At the r²SCAN+rVV10 level, Pt(001)/TiSi2(111) (C54 structure) (remark: this method failed its lab check) shows an interface separation energy of 4.68 J m-2, a metal–substrate work of adhesion Wa (not exceeding 2σ_metal) of 4.68 J m-2 and an equilibrium wetting angle θeq of 29 deg.
At the r²SCAN+rVV10 level, a PrH2(110) (Fm-3m)/Sr2Sn(100) (Pnma) junction (remark: this method failed a lab check: work of separation) shows a work of separation per unit area of 1.17 J m-2.
At the r²SCAN+rVV10 level, P4/mbm Hf3Si2(110) on F-43m AlAs(110) (remark: this method failed a lab check: work of separation) shows a work of separation per unit area of 2.54 J m-2.
At the r²SCAN+rVV10 level, a TaSb2(20-1) (C2/m)/PdGe(011) (Pnma) junction shows a work of separation per unit area of 1.49 J m-2, a shortest distance across the interface of 2.67 Å and a contact potential difference Φ(TaSb2) − Φ(PdGe) of 0.14 eV.
At the r²SCAN+rVV10 level, V(110)/Al-terminated Ti2AlC(0001) (211 MAX structure) shows an interface separation energy of 3.90 J m-2, a metal–substrate work of adhesion Wa (not exceeding 2σ_metal) of 3.90 J m-2, an equilibrium wetting angle θeq of 70 deg and a vertical distance across the interface of 2.11 Å.
At the r²SCAN+rVV10 level, a MnTe(0001) (P63/mmc)/Mg2Sn(111) (Fm-3m) junction shows a work of separation per unit area of 0.42 J m-2, a shortest distance across the interface of 2.94 Å and an interfacial dipole shift of 1.13 eV.
Experimentally, Pt on Al2O3 (α) has a work of adhesion of 2.16 J/m² ((0001) face, liquid metal, sessile drop). According to r²SCAN+rVV10, Pt(111)/Al2O3(100) (β-gallia structure) (remark: this method failed a lab check: a work of adhesion's change between two substrates) has an interface separation energy of 0.70 J m-2, a metal–substrate work of adhesion Wa (not exceeding 2σ_metal) of 0.70 J m-2 and an equilibrium wetting angle θeq of 132 deg.
At the r²SCAN+rVV10 level, a NbRu(101) (P4/mmm)/LaSF(001) (P4/nmm) junction (remark: this method failed a lab check: work of separation) shows a work of separation per unit area of 1.90 J m-2.